{"formula": "monoclinic Bi₂O₃", "xc": "r2SCANh", "net moment [μB/atom]": 0.0}
{"formula": "Sr₂MgNiMn₄O₁₂", "sg": "C2/m", "xc": "DFT-r2SCAN", "remark": "the magnetic order is undecided", "net moment [μB/atom]": 0.1}